DFT results

When a surface Ru atom (bonded to 9 Ru, and to O of the adsorbate; level with the adsorbate-free surface's top heavy atom) beside intact adsorbed EtCOOH on adsorbate-free Ru(0001) (adsorbate coverage of 0.99 per nm²) is calculated with RPBE ΔSCF on r2SCAN+rVV10 geometries (remark: its lab check passed, but had no case like this), the ruthenium 3d5/2 electron binding energy below the Fermi level after calibration against a single experimental peak is 279.87 eV and the binding energy offset of the ruthenium 3d5/2 photoemission peak from the substrate's own peak is -0.13 eV.